DFT results

compound  space group  case  functional  remark  result
TaNbP2  P-6m2  +2.25% biaxial strain in the (0001) plane  PBEsol+SOC  -  mean Fermi velocity 3.253 10⁵ m/s
ordered RuGe₀.₂₅Si₀.₇₅  No. 146  -  DFT (PBEsol)  -  lattice constant a 6.657 Å; lattice constant c 8.254 Å; density 8.824 g/cm³; mean distance to the nearest neighbour 2.397 Å
TaInS₂  No. 187  -  DFT (PBEsol)  -  density of states within about 0.2 eV of the Fermi level 0.374 states/eV per atom; mean Fermi velocity 4.909 10⁵ m/s
LuAlO3  C2/m  -  r2SCAN meta-GGA  doubtful: it includes the strain energy of another functional's geometry  formation energy -3.55 eV/atom